Calculated properties

r2SCAN+rVV10 predicts that a cubic SrSe (100)/cubic LuNiSb (100) junction has a work of separation per unit area of 1.49 J/m², a shortest interatomic distance across the interface of 2.62 Å and an interface dipole barrier of -1.58 eV.